Calculated properties

Formula; Space group; Case; Method; Remark; Result
orthorhombic TiMo; Cmmm; (100) face, 11.1-Å-thick slab; LDA; -; density of states within about 0.2 eV of the Fermi energy 1.251 states/eV per atom
InP; -; (110)-cut slab, around 8 angstroms thick, outermost indium swapped out for gallium; AM05; -; density of states within about 0.2 eV of the Fermi energy 0.373 states/eV per atom
hexagonal ZrMoN2; P-6m2; (11-20) face, 6.0-Å-thick slab; PBE; -; density of states within about 0.2 eV of the Fermi energy 0.898 states/eV per atom
MnSe2; -; (001)-cut slab, around 9 angstroms thick, outermost selenium swapped out for tellurium; r2SCAN; -; "density of states within about 0.2 eV of the Fermi energy 0.346 states/eV per atom; spin polarization ratio near the Fermi energy 33.89 %; maximum site-projected spin moment 3.763 μ_B"
rhombohedral Zr2Ta3; R-3m; -; PBEsol; -; density of states within about 0.2 eV of the Fermi energy 1.639 states/eV per atom
VSi2; -; (0001) film, about 8 Å thick, with Nb for the outermost V; LDA; -; density of states within about 0.2 eV of the Fermi energy 0.771 states/eV per atom
hexagonal CaNi2Si; P6_3/mmc; (10-10) face, 10.3-Å-thick slab; LDA; -; density of states within about 0.2 eV of the Fermi energy 0.554 states/eV per atom
FeCoPd2; Pmmm; -; PW91; -; "density of states within about 0.2 eV of the Fermi energy 1.002 states/eV per atom; Fermi velocity averaged over the Fermi surface 2.722 10⁵ m/s; spin polarization ratio near the Fermi energy -72.53 %; maximum site-projected spin moment 3.119 μ_B"
monoclinic Ni3Sn2Bi2; C2/m; (001) face, 15.7-Å-thick slab; r2SCAN; -; density of states within about 0.2 eV of the Fermi energy 0.469 states/eV per atom
cubic ScAg2Al; Fm-3m; (110) face, 9.2-Å-thick slab; PBE; -; density of states within about 0.2 eV of the Fermi energy 0.551 states/eV per atom
orthorhombic ordered NiGe0.5Si0.5; Pmn2_1; (100) face, 5.1-Å-thick slab; PBE; -; density of states within about 0.2 eV of the Fermi energy 0.487 states/eV per atom
orthorhombic WTiO4; Cmmm; (010) face, 10.4-Å-thick slab; LDA; -; density of states within about 0.2 eV of the Fermi energy 0.713 states/eV per atom
cubic YCu; Pm-3m; (110) face, 7.3-Å-thick slab; PBE; -; density of states within about 0.2 eV of the Fermi energy 0.917 states/eV per atom
orthorhombic Pt2AgCu3; Amm2; (010) face, 3.7-Å-thick slab; PBEsol; doubtful; density of states within about 0.2 eV of the Fermi energy 0.598 states/eV per atom
Al; -; (001) face, 16.1-Å-thick slab; LDA; doubtful: the k-mesh, or the interpolation on it, may be too coarse; density of states within about 0.2 eV of the Fermi energy 0.345 states/eV per atom
orthorhombic MoPtNi; Imm2; (100) face, 4.0-Å-thick slab; PBEsol; -; density of states within about 0.2 eV of the Fermi energy 1.236 states/eV per atom